clean Al(111) surface after addition of 1.2 F/nm², recoil ejection of F from the surface, one trajectory with 6.61 eV imparted along the outward normal to the topmost atom, F, held to the surface by 1 F-Al bond, 0.83 nm² surface cell at 0 K by r²SCAN molecular dynamics (remark: the fragment may still share charge with the slab where its flight was stopped) => F rise (t = 6.83 fs) 0.54 Å, F rise (t = 14.77 fs) 1.07 Å, F rise (t = 22.49 fs) 1.51 Å, F rise (t = 33.21 fs) 2.04 Å, F rise (t = 45.52 fs) 2.58 Å, F rise (t = 56.68 fs) 3.03 Å